| Crystal | Theory | Remark | Minimum energy thermochemically required for the reaction at 0 K [eV] |
|---|---|---|---|
| ionizing collision of an electron with a free GeH$_2$(NH$_3$) molecule producing GeH(NH$_3$) + H⁺ + 2e | PBE0-D3(BJ)//ωB97X-D3(BJ) | not checked against measurements | 16.53 |